Calculated properties

Hf1 La1 Pd6 (P4/mmm); r2SCAN; permittivity at 633 nm (ε1): 29; permittivity at 633 nm (ε2): 26
Mn3 Nb1 O8 (Cc); r2SCAN+U; electron density of states mass: 9.2 m_e; effective density of conduction states at 300 K: 7e+20 per cm³; distance to the next conduction band of its spin: 0.01 eV; hole mass: 8.3 m_e; hole density of states mass: 7.1 m_e; effective density of valence states at 300 K: 4.7e+20 per cm³
Al2 B1 Ru2 Y1 (P4/mmm); r2SCAN; unscreened plasma energy of free electrons: 3.91 eV; least unscreened plasma energy over polarisations: 3.74 eV; lowest plasmon: 7.16 eV; sunlight absorbed by an opaque piece: 51 %; daylight through a 10 nm film: 41 %; width of hyperbolic range: 0.00 eV
MnRuAs4 (P2/m); r2SCAN; elastic constant (C46): 3.3 GPa
Ba1 Co1 Ge1 (Cmme); r2SCAN+rVV10; states at the Fermi level: 0.49 per eV per atom
Mn1 O8 Ru1 Sr4 (P4/mmm); r2SCAN+U; electrons per atom (filled shells, Mn 3d): 4.8; band centre from the Fermi level (filled shells, Mn 3d): -4.70 eV; electrons per atom (filled shells, Ru 4d): 5.8; band centre from the Fermi level (filled shells, Ru 4d): -4.50 eV; electrons per atom (filled shells, O 2p): 5.1; band centre from the Fermi level (filled shells, O 2p): -3.45 eV
As1 Sn1 Y2 (R-3m); r2SCAN+rVV10; states at Fermi level with spin-orbit coupling: 0.33 per eV per atom
YScRuSi2 (I-4m2); r2SCAN; reflectance (450 nm): 49 %; reflectance (550 nm): 51 %; reflectance (633 nm): 54 %; reflectance (650 nm): 54 %
Cr1 O6 Rh1 Sn1 (P42nm); r2SCAN+U; plasma frequency: 0.41 eV; rms Fermi velocity: 1.49 ×10⁵ m/s; resistivity times mean free path: 459 ×10⁻¹⁶ Ω m²; lowest plasma frequency: 0.11 eV; highest plasma frequency: 0.50 eV; resistivity times mean free path along best axis: 318 ×10⁻¹⁶ Ω m²
B1 Mn1 W1 (Pmma); r2SCAN; states at Fermi level with spin-orbit coupling: 0.45 per eV per atom; cohesive energy with spin-orbit coupling: 5.97 eV/atom
Mg1 Sc1 Zr6 (Amm2); r2SCAN; volume: 23.3 Å³ per atom
Na1 Np1 O6 Sr2 (P21/c); r2SCAN; quadrupole coupling size (Sr): 35.7 MHz; highest NQR line (Sr): 5.78 MHz; field gradient Vzz (Np): -9.27 ×10²¹ V/m²; field gradient's asymmetry (Np): 0.64
Ag1 F6 Mg2 Tl1 (Fm-3m); r2SCAN; electrons per atom (filled shells, Tl 6s): 1.9; band centre from the valence band top (filled shells, Tl 6s): -2.02 eV; electrons per atom (filled shells, Tl 6p): 0.5; band centre from the valence band top (filled shells, Tl 6p): -4.10 eV; electrons per atom (filled shells, Ag 4d): 10; band centre from the valence band top (filled shells, Ag 4d): -1.44 eV
Ba1 Ge1 Pd1 Si2 (I4mm); r2SCAN; mean Bader charge (Ba): 1.24 e; mean Bader charge (Pd): -0.93 e; mean Bader charge (Ge): -0.47 e; mean Bader charge (Si): 0.08 e
YbAgBi (P63mc); r2SCAN+rVV10; mean Bader charge (Yb): 1.34 e; mean Bader charge (Ag): -0.47 e; mean Bader charge (Bi): -0.87 e
Ce2 Na3 S6 Sm1 (C2/m); HSE06 (remark: 4f levels left out); calculated band gap: 2.86 eV
C12H20N6O8S2Zn (C2/m); r2SCAN+rVV10 shifted to the HSE06 gap; refractive index at 589 nm (along b): 1.53; refractive index at 589 nm (nearly perpendicular to the ab plane): 1.74; refractive index at 589 nm (at 7° from a): 2.29
Li2 S3 Zr1 (C2/m); r2SCAN; electrons per atom (filled shells, Zr 4d): 2.6; electrons per atom (filled shells, S 3p): 4.9; band centre from the valence band top (filled shells, S 3p): -2.03 eV
O1 S2 Sm2 (P21/c); r2SCAN shifted to the HSE06 gap; refractive index at 589 nm (at 41° from a): 2.43; refractive index at 589 nm (along b): 2.51; refractive index at 589 nm (at 32° from c): 2.51
Ag4 Au4 Sr3 (Immm); r2SCAN; width of hyperbolic range: 0.00 eV; mean interband ε2 from 800 to 2500 nm: 29
Br3 Ga1 (P21/c); r2SCAN+rVV10; electron mass (along c): 0.53 m_e; electron mass (along b): 0.54 m_e; electron mass (normal to the bc plane): 0.60 m_e
C7H9N2NaO6 (P-1); r2SCAN+rVV10; electron mass within layers: 38 m_e; electron density of states mass: 20 m_e; effective density of conduction states at 300 K: 2.2e+21 per cm³; distance to the next conduction band: 0.09 eV; hole mass: 5.0 m_e; hole mass within layers: 3.4 m_e
Hg1 Se1 (Pm-3n); r2SCAN+rVV10; wavelength (dip in reflectance): 520 nm; reflectance (dip in reflectance): 20 %
Al1 Mo4 Se4 Te4 (F-43m); r2SCAN; nearest neighbours (Mo–Se): 2.48 Å; nearest neighbours (Al–Te): 2.55 Å